PtAgF6 [P-1] / r²SCAN / total magnetic moment per atom: 0.0 μB/atom